Computed values

| Compound | Symmetry | Case | Theory | Remark | Total spin moment ms of the cell [μ_B] | max. atomic spin moment ms [μ_B] |
|---|---|---|---|---|---|---|
| Ge5Si3 | R3m | substitutional Mn on the Si site (Mn_{Si}) (site 1 of 3), substituted fraction x = 1/12 | PBEsol | doubtful: the moment doesn't fit the electron count, so bands are partly filled on this k-mesh | 3.168 | 3.077 |
| beta-GaSe | P63/mmc | neutral Ga-on-Se antisite defect (Ga_{Se}), 32-atom simulation cell | LDA | doubtful: the moment doesn't fit the electron count, so bands are partly filled on this k-mesh | 0.762 | 0.230 |